Calculated properties

1. tetragonal Ca₃Mn₂CmO₈ [P4mm, no. 99]: DFT-HSE06 calculated band gap 0.00 eV
2. Au3VSe4 [P-43m]: r2SCAN+rVV10 elastic constant (C11) 62.2 GPa, elastic constant (C12) 22.4 GPa, elastic constant (C44) 11.4 GPa
3. tetragonal GaRhHf₄ [I422, no. 97]: DFT-r2SCAN interband ε2 (0.5 eV) 110, interband ε2 (0.75 eV) 91, interband ε2 (1 eV) 60, interband ε2 (1.25 eV) 42, interband ε2 (1.5 eV) 31, interband ε2 (2 eV) 16
4. rhombohedral ordered Cs₀.₅K₀.₅VCl₄ [R3̄, no. 148]: r2SCAN+U+rVV10 site moments (V) 1.66 μB
5. Ni25Ge9 [P-3]: DFT-r2SCAN resistivity times mean free path along worst axis 22.8 ×10⁻¹⁶ Ω m²
6. rhombohedral MgBiO₃ [R3̄, no. 148]: r2SCAN shifted to the HSE06 gap calculated onset above band gap 0.35 eV, onset of direct absorption at 10 per μm 2.20 eV, direct absorption at 589 nm 0.00 per μm, efficiency of an ideal solar cell 0.5 μm thick by direct absorption 15.8 %
7. NbNiSn [F-43m]: DFT-r2SCAN absorption of a small sphere in water (400 to 700 nm) 8.0 μm²/μm³, absorption of a small sphere in water (700 to 1350 nm) 3.0 μm²/μm³
8. RbCaSbCl6 [P312]: r2SCAN+rVV10 shifted to the HSE06 gap onset of direct absorption at 1 per μm 4.36 eV, calculated onset above band gap 0.00 eV, onset of direct absorption at 10 per μm 4.47 eV, direct absorption at 589 nm 0.00 per μm, efficiency of an ideal solar cell 0.5 μm thick by direct absorption 0.0 %
9. CdSnGeBr6 [P-31c], 119Sn Mössbauer spectrum: r2SCAN+rVV10 isomer shift against CaSnO3 or SnO2 (Sn) 4.18 mm/s, quadrupole splitting (Sn) -0.03 mm/s, field gradient Vzz (Sn) 0.38 ×10²¹ V/m², field gradient's asymmetry (Sn) 0.00
10. rhombohedral TlNaS₂ [R3̄m, no. 166]: DFT-r2SCAN electron density of states mass 0.93 m_e, effective density of conduction states at 300 K 2.2e+19 per cm³, distance to the next conduction band 3.50 eV, hole mass 1.6 m_e, hole density of states mass 5.1 m_e, effective density of valence states at 300 K 2.9e+20 per cm³
11. tetragonal Bi₂AgSc [P4/mmm, no. 123]: DFT-r2SCAN reflectance (450 nm) 52 %, reflectance (550 nm) 62 %, reflectance (633 nm) 64 %, reflectance (650 nm) 63 %
12. rhombohedral Ru₃TiBa₄O₁₂ [R3̄m, no. 166]: DFT-r2SCAN mean electron mass 6.60 electron masses
13. triclinic V₂Ba₂O₇ [P1̄, no. 2]: DFT-r2SCAN elastic constant (C45) 0.7 GPa, elastic constant (C46) 3.5 GPa, elastic constant (C56) 2.4 GPa
14. ScFeGe2 [Pbam]: DFT-r2SCAN net moment 0.00 μB per atom
15. SrAl2Se4 [Cccm]: GW (G₀W₀@r2SCAN) calculated least direct gap 4.83 eV, quasiparticle weight at valence top 0.79, quasiparticle weight at conduction bottom 0.82, calculated band gap with spin-orbit coupling 4.75 eV, calculated least direct gap with spin-orbit coupling 4.75 eV
16. tetragonal Zr₄Y₅ [I4/mmm, no. 139]: DFT-r2SCAN (remark: metallic, and in good metals electrons carry most of the heat) bulk over shear modulus 2.36, longitudinal sound speed 3.95 km/s, transverse sound speed 2.06 km/s, mean sound speed 2.30 km/s, Debye temperature 225 K, minimum lattice thermal conductivity 0.48 W/(m K)